Simulation summary

compound	symmetry	system	method	remark	result
clean Si(111)-2×2 with adatoms	-	band of the antisymmetric B-H stretch of BH2 bonded to Si (one mode per cell) at the reacting site after the step BH3(g) → BH2* + H* (at an adatom and the nearest rest atom (bare Si and bare Si)), 1.5 nm² cell	DFT-PBEsol	not checked against measurements; the product may have lower forms; rough, from few k-points	infrared intensity (per cell, summed over both in-plane directions) 260 km/mol
amorphous In-Ga-Zn oxide (In:Ga:Zn = 1:2:1)	-	O atom (neighbours Ga at 1.83 Å (which has 4 O), Ga at 2.02 Å (5 O), In at 2.29 Å (5 O), In at 2.49 Å (5 O); 2.78 Å from the defect) at an O vacancy holding two H (charge 0; as two H on metals; the missing O was bonded to 3 In; nearest metals In at 2.1 Å, In at 2.1 Å, In at 2.1 Å, Ga at 3.2 Å and Zn at 3.7 Å)	LAK on r2SCAN geometries	such values missed their lab check; a learned potential made the glass	quadrupole coupling C_Q of ¹⁷O -2.76 MHz; field-gradient asymmetry η 0.15
single F atom adsorbed on Co(0001)	-	-	RPBE	the same calculation in r2SCAN+rVV10 missed its lab check on barriers	hopping diffusion barrier in the easiest direction 0.156 eV
amorphous Si3N4 with 4.3 NH2 and 4.3 NH per nm²	-	reaction N-H* + HfCl4 → N-HfCl3* + HCl, 1.16 nm² cell, gas at 10 Pa	transition-state theory on HSE06-D3(BJ)//r2SCAN+rVV10	r2SCAN+rVV10 missed its lab check on sticking probabilities; its edge-sharing tetrahedra may be unusually reactive; one patch of a glass that a learned potential made; the slab has a lower form	log10 of the net rate per site in s⁻¹, ignoring competing reactions (150 °C) 1.6; log10 of the net rate per site in s⁻¹, ignoring competing reactions (250 °C) 3.9; log10 of the net rate per site in s⁻¹, ignoring competing reactions (350 °C) 4.1; log10 of the net rate per site in s⁻¹, ignoring competing reactions (450 °C) 4.0
Cu2O(100) with 5.6 bridging OH/nm² (model of native copper oxide)	-	reaction TiCl4 → TiCl3* + Cl* (with one of the surface's OH pulled off it and onto the Ti, so that the unit has no bond to the surface), 1.43 nm² cell, gas at 10 Pa	transition-state theory on HSE06-D3(BJ)//r2SCAN+rVV10	r2SCAN+rVV10 missed its lab check on sticking probabilities; includes a rearrangement of the surface	log10 of the rate constant of the reaction from the adsorbed state in s⁻¹ (250 °C) 12.6
HF-assisted hydrolysis of the Si-Cl bond of SiH(SiH3)2-Cl (cluster model of halogen-etched Si) in water	-	3 further explicit waters, etchant at 1 mol/L, associative path	DLPNO-CCSD(T)/CBS//B3LYP-D4 plus ωB97M-V/SMD solvation	this method missed its lab check; no saddle was found, so a constrained structure stands in for it	Gibbs energy of the first transition state relative to the separated reactants (Si-O forms, 25 °C) 38.0 kJ/mol
bare α-Al2O3(0001)	-	surface Al atom (bonded to 3 O, and to Cl of the adsorbate; 0.4 Å above the adsorbate-free surface's top heavy atom; one of 3 alike) beside intact adsorbed AlCl3, coverage 0.73 per nm²	r2SCAN on r2SCAN+rVV10 geometries	-	Bader charge of Al (ground state) 2.46 e; Bader charge of Al (with the core hole, counting its charge) 2.88 e
low-density amorphous InGaZnO4 (5.24 g/cm³)	-	O atom (bonded to 1 In and 3 Zn; 2.67 Å from the defect) at an O vacancy (charge +2; the missing O was bonded to 3 In and 1 Zn; nearest metals In at 2.4 Å, In at 2.6 Å, Zn at 2.8 Å, In at 3.2 Å and Zn at 3.3 Å)	DFT (r2SCAN)	not checked against measurements; a learned potential made the glass; includes a lasting rearrangement of the glass; without the cell's charged background, about 0.2 eV higher per unit of positive charge; with the core hole its sign may differ	initial-state O 1s binding-energy shift (relative to its element's mean in the defect-free film) 0.35 eV; initial-state O 1s binding-energy shift (relative to the same atom without the defect) 0.36 eV
methylated a-SiO2 representing SiOCH, with surface densities of 2.8 nm⁻² for Si-CH3 and 1.4 nm⁻² for OH	-	bis(cyclopentadienyl)ruthenium adsorbed on a full inhibitor layer of butylphosphonic acid (bound by BuPO3H2 + OH* → PC4H10O3* + H2O; 0.7 per nm²), 1.45 nm² cell	optB88-vdW//r2SCAN+rVV10	not checked against measurements; one patch of a glass that a learned potential made; the slab may have a lower form	molecular adsorption energy (negative if bound) -0.93 eV
gaseous Ir(EtCp)⁻	-	quartet, anion of: (ethylcyclopentadienyl)iridium	B2GP-PLYP-D3(BJ)//ωB97X-D3(BJ)	-	electronic energy of the doublet relative to the quartet 0.59 eV
N vacancy near the Si3N4/polar-Al0.25Ga0.75N interfaces	-	1.2 Å into the amorphous Si3N4 from interface 1, the metal face, (0001), of Al0.25Ga0.75N against Si3N4, at a site bonded to 1 Ga + 2 Si	hybrid DFT (HSE06)	one site in one model; this method missed its lab check	isotropic Si-29 hyperfine coupling of the atom with the most spin (charge state 0) -585.8 MHz
SiBrI2(ads) → SiBrI(ads) + I(ads) on hexagonal MoSi2(10-11) (Si termination)	-	-	r2SCAN+rVV10//rev-vdW-DF2	not checked against measurements; the surface itself rearranges	reaction energy (each species adsorbed separately) -1.00 eV
rutile-phase TiO2 containing 1 Al in place of Ti and 1 F in place of O per 8 formula units	-	lowest arrangement found, (001) film at 0% biaxial strain, space group Cm, the ideal rutile cell's axes a ≤ b	PBEsol on r2SCAN+rVV10 geometries	this method missed its lab check	optical permittivity along a 6.31; optical permittivity along b 6.31; optical permittivity along c 7.38
Mo (110), bare	-	reaction MoOCl4 → MoCl4* + O* at a full inhibitor layer of butylphosphonic acid (bound by BuPO3H2 → PC4H10O3* + ½ H2; 5.9 per nm²), 1.54 nm² cell	optB88-vdW//r2SCAN+rVV10	not checked against measurements; its electronic state is in doubt; other bonds change too; the inhibitors move aside, over an unknown barrier; the top may be a constrained point on the way into the layer	transition-state energy (relative to the separated reactants) 7.15 eV; shift of the transition-state energy by the inhibitor (inhibited less uninhibited surface, each at its best site) 12.75 eV
rutile germania	P42/mnm, No. 136	complex formed by a gallium dopant on a germanium site and hydrogen at an interstitial site, charge 0, C1 symmetry, local vibrational mode: the 2nd highest of 3, a bend or wag of H across its bond to O	RPBE at r2SCAN's lattice	-	harmonic wavenumber 1259 cm-1
cubic rhodium metal	Fm-3m, No. 225	unsupported 0.95-nm-thick nanosheet with (100) faces, made, 5 atomic layers, 300 K, current along [001]	PBEsol on rescaled r2SCAN geometries	not checked against measurements	ballistic conductance per width (Fermi level shifted by -0.2 eV) 24.3 G₀/nm; ballistic conductance per width (Fermi level shifted by -0.1 eV) 23.4 G₀/nm; ballistic conductance per width (Fermi level shifted by +0.1 eV) 25.0 G₀/nm; ballistic conductance per width (Fermi level shifted by +0.2 eV) 24.6 G₀/nm
isolated neutral Br–Te atom pair	-	lowest electronic state found, classical scattering by the repulsive part of the potential, by centre-of-mass energy	scalar-relativistic Hartree-Fock	not checked against measurements	momentum-transfer cross section (at 100 eV) 5.32 Å²; momentum-transfer cross section (at 300 eV) 3.27 Å²; momentum-transfer cross section (at 1000 eV) 1.80 Å²; momentum-transfer cross section (at 3000 eV) 0.937 Å²
bare Si0.5Ge0.5(100), with buckled dimers (p(2×2))	-	C atom (in C4H12NSi; bonded to 3 H and Si; one of 2 alike) of reacted SiMe2(NMe2)2 (split into C4H12NSi (on Ge and Si) and C2H6N (on Si)), coverage 0.82 per nm²	r2SCAN on r2SCAN+rVV10 geometries	one random arrangement of the alloy; other products may be lower	Bader charge of C (ground state) -0.69 e; Bader charge of C (with the core hole, counting its charge) -1.40 e; adsorbate's gain of Bader electrons with the core hole (which overstates the charge transfer) 0.38; range of the initial-state C 1s shifts over the like atoms (highest less lowest) 0.05 eV
cubic rhodium aluminide	Pm-3m, No. 221	freestanding [100]-oriented nanowire, 0.82 nm in diameter,, 12 atoms per repeat, as Al6Rh6, 300 K, current along the wire	PBEsol on rescaled r2SCAN geometries	not checked against measurements	ballistic conductance (Fermi level shifted by -0.2 eV) 5.95 G₀; ballistic conductance (Fermi level shifted by -0.1 eV) 5.99 G₀; ballistic conductance (Fermi level shifted by +0.1 eV) 5.99 G₀; ballistic conductance (Fermi level shifted by +0.2 eV) 5.64 G₀
Al_3 cluster adsorbed on Cu(100)	-	unreacted with the surface	DFT-PBEsol	the same calculation in r2SCAN+rVV10 missed its lab check	energy of the heaped or upright form less the flat-lying form 1.54 eV
amorphous Ga-Zn-O with Ga:Zn = 2:1	-	Ga atom (neighbours O at 1.82, 1.88 and 1.94 Å; nearest metal Ga at 2.98 Å; 1.71 Å from the defect) with the most spin in its sphere at an O vacancy holding one H (charge 0; as H on metal; the missing O was bonded to 3 Ga; nearest metals Ga at 1.7 Å, Ga at 1.7 Å, Ga at 2.0 Å, Ga at 3.3 Å and Zn at 3.4 Å)	LAK on r2SCAN geometries	not checked against measurements; a learned potential made the glass; the isotropic part lacks core polarization; this form is never the stable one in HSE06	isotropic ⁶⁹Ga hyperfine coupling 3209 MHz; principal ⁶⁹Ga hyperfine value (smallest in size) 3129 MHz; principal ⁶⁹Ga hyperfine value (middle in size) 3132 MHz; principal ⁶⁹Ga hyperfine value (largest in size) 3366 MHz
Cr single atom + 2 V_S (adjacent, both top layer) in free-standing 1H-MoS2 monolayer	-	-	RPBE on r2SCAN+rVV10 geometries	not checked against measurements; assumes that the spin changes freely	barrier to pass through the sheet from where it lands (from above) 2.89 eV; barrier to pass through the sheet from where it lands (from below) 1.96 eV
tetragonal (P42/nmc) HfO2 with Ca on 3.12% of the cation sites and compensating vacancies on 1.56% of the O sites	-	stress-free, one quasi-random Hf31CaO63 cell	r2SCAN+rVV10	not checked against measurements	calculated band gap (counting any defect levels) 4.72 eV
substitutional Si atom in the top layer of Ru(10-11)	-	-	RPBE on rescaled rev-vdW-DF2 geometries	the same calculation in rev-vdW-DF2 missed its lab check on pure metals	substitution energy (Si taken from solid Si, Ru returned to solid Ru) -1.71 eV; segregation energy (from the like site 4.4 Å deep, negative if this site is favored) -1.30 eV